compound & symmetry & case & observed & functional & remark & result \\
\hline
ordered Hf0.75Zr0.25O2 & P-42m, No. 111 & - & - & GLLB-SC & doubtful & m_h* (harmonic average over directions) 1.218 m_0 \\
K2PbO3 & Cmcm, No. 63 & - & - & AM05 & doubtful & m_h* (harmonic average over directions) 2.231 m_0 \\
cubic AlF3 & - & under biaxial strain of -3% in the (001) plane, other dimensions fixed & - & r²SCAN & doubtful & m_h* (harmonic average over directions) 2.422 m_0 \\
PdPtI4 & Pc, No. 7 & - & - & GLLB-SC & - & m_h* (harmonic average over directions) 0.698 m_0 \\
rutile TiO2 & - & - & TiO2 (anatase, I41/amd): hole mass 0.8 m_e (298 K) & PBE & - & m_h* (harmonic average over directions) 3.358 m_0 \\
InLiMoO4 & Cm, No. 8 & - & - & PBE & - & m_h* (harmonic average over directions) 1.336 m_0 \\
HfZr2TiO8 & Amm2, No. 38 & - & - & LAK & doubtful & m_h* (harmonic average over directions) 1.730 m_0 \\
Y2ScInN4 & P2/m, No. 10 & - & - & LDA & - & m_h* (harmonic average over directions) 0.386 m_0 \\
ZrGeO4 & Cmmm, No. 65 & - & - & PBE & - & m_h* (harmonic average over directions) 1.779 m_0; Voigt–Reuss–Hill shear modulus 102.3 GPa; VRH-averaged elastic modulus E 261.8 GPa; Poisson's ratio (Voigt–Reuss–Hill average) 0.280; longitudinal acoustic velocity (polycrystalline average) 7.802 km/s \\
FeAsS & P2_1/c, No. 14 & under biaxial strain of -2.25% in the (001) plane, other dimensions fixed & - & r²SCAN & doubtful & m_h* (harmonic average over directions) 1.468 m_0 \\
Zr2TiSnS8 & C2/c, No. 15 & - & - & r²SCAN+rVV10 & - & m_h* (harmonic average over directions) 0.354 m_0 \\
Rb3Ta2NbO9 & P-3m1 & - & - & PBE & doubtful & m_h* (harmonic average over directions) 1.484 m_0 \\
CaCd2P2 & P-3m1, No. 164 & under biaxial strain of +2% in the (0001) plane, other dimensions fixed & - & GLLB-SC & - & m_h* (harmonic average over directions) 0.467 m_0 \\
AlIn2GaO6 & R3, No. 146 & - & - & PBE & - & m_h* (harmonic average over directions) 1.935 m_0 \\
SrCaHf2O6 & P4/mmm, No. 123 & under 3 GPa pressure & - & LAK & doubtful & m_h* (harmonic average over directions) 1.280 m_0 \\
CsGeI3 & P4/mbm, No. 127 & at the lattice parameters of CsSnI3 & - & PBEsol & - & m_h* (harmonic average over directions) 0.126 m_0 \\